r2SCAN+rVV10 run on polar o-HfO₂ co-doped on the cation sublattice with Ga (12.5%) and Ta (12.5%), σ = 0, Hf₂₄Ga₄Ta₄O₆₄ SQS (one configuration), monodomain, direction 1 = longest axis, direction 3 = +P defined from the fluorite structure (remark: not checked against measurements; uncertain, as one strain is very soft) finished: piezoelectric coefficient d31 = -11.4 pm/V, piezoelectric coefficient d32 = -1.9 pm/V, piezoelectric coefficient d15 = -7.7 pm/V, piezoelectric coefficient d24 = 9.1 pm/V
GGA-PBEsol run on Er-doped polar orthorhombic Hf₀.₅Zr₀.₅O₂ (Pca2₁) with Er on 12.5% of cation sites and charge-compensating vacancies on 3.12% of O sites, σ = 0, Hf₁₄Zr₁₄Er₄O₆₂ SQS (one configuration), monodomain, direction 1 = longest axis, direction 3 = +P defined from the fluorite structure (remark: not checked against measurements) finished: piezoelectric coefficient d31 = 3.2 pm/V, piezoelectric coefficient d32 = -3.5 pm/V, piezoelectric coefficient d15 = 4.5 pm/V, piezoelectric coefficient d24 = 11.5 pm/V
LDA run on Y-doped polar orthorhombic Hf₀.₅Zr₀.₅O₂ (Pca2₁) with Y on 18.8% of cation sites and charge-compensating vacancies on 4.69% of O sites, σ = 0, Hf₁₃Zr₁₃Y₆O₆₁ SQS (one configuration), monodomain, direction 1 = longest axis, direction 3 = +P defined from the fluorite structure (remark: not checked against measurements; the polar phase is strongly distorted; a more distorted form of the stress-free polar phase is lower) finished: piezoelectric coefficient d31 = 10.6 pm/V, piezoelectric coefficient d32 = -3.6 pm/V, piezoelectric coefficient d15 = 2.9 pm/V, piezoelectric coefficient d24 = 14.2 pm/V
r²SCAN run on Er-doped polar orthorhombic Hf₀.₅Zr₀.₅O₂ (Pca2₁) with Er on 18.8% of cation sites and charge-compensating vacancies on 4.69% of O sites, σ = 0, Hf₁₃Zr₁₃Er₆O₆₁ SQS (one configuration), monodomain, direction 1 = longest axis, direction 3 = +P defined from the fluorite structure (remark: not checked against measurements; the polar phase is strongly distorted; a more distorted form of the stress-free polar phase is lower) finished: piezoelectric coefficient d31 = 0.3 pm/V, piezoelectric coefficient d32 = -1.8 pm/V, piezoelectric coefficient d15 = 1.3 pm/V, piezoelectric coefficient d24 = 10.0 pm/V